When CaLaNi8B2 (space group P6/mmm) is calculated with r2SCAN meta-GGA, the bare Drude plasma energy is 2.97 eV, the lowest principal unscreened plasma frequency is 2.13 eV, the first (lowest) plasmon energy is 9.26 eV, the −Re(ε)/Im(ε) at a wavelength of 633 nm is 0.10, the solar absorptance αs (opaque) is 39 % and the T_vis of a 10 nm film is 21 %.

When La6In5Ge (space group Cmmm) is calculated with r2SCAN meta-GGA, the bare Drude plasma energy is 3.11 eV, the lowest principal unscreened plasma frequency is 2.64 eV, the first (lowest) plasmon energy is 11.81 eV, the −Re(ε)/Im(ε) at a wavelength of 633 nm is 0.08, the solar absorptance αs (opaque) is 41 % and the T_vis of a 10 nm film is 22 %.